First-principles data

ordered ZnS₀.₈Te₀.₂ (P3m1, trigonal), [11̄00] axis strained uniaxially by -1% | HSE | calculated direct band gap 1.031 eV | ΔE vs. the undeformed cell 0.583 meV/atom | uniaxial normal stress (compression negative) -0.861 GPa